Crystal	System	Method	Remark	Result
Al2SiO5 on GaN(0001)	N atom (bonded to 1 Ge at 1.92 Å and 3 Ga at 1.96 to 2.02 Å; bonded to the added Ge; 1.5 Å into the GaN from the interface at the Ga face (0001) of GaN) at a Ga dangling bond (backed by three N) with Ge in place of the Ga (charge +1; spin moment 1 μB; 0.9 Å into the GaN from the interface at the Ga face (0001) of GaN) in a stack	PBEsol ΔSCF on HSE06 geometries	atoms' shifts narrowly missed their lab check; one small model of the interface	N 1s ΔBE (initial-state part, ref. mean BE inside GaN without the defect) 1.04 eV; N 1s CLS, final-state term (zero at the mean line inside defect-free GaN) -0.12 eV
clean (100) surface of TiN	N atom (in C4H10N; bonded to H and C, and to Ti of the surface) of the adsorbed product of the step SiH2(NHtBu)2 → SiH2(NHtBu)* + NHtBu*, adsorption density 0.86 nm⁻²	r2SCAN ΔSCF on r2SCAN+rVV10 geometries	its lab check passed, but had no case like this; the program warned about the relaxation's electronic state; the product may have lower forms	N 1s CLS in the initial-state approximation, relative to the substrate peak -0.59 eV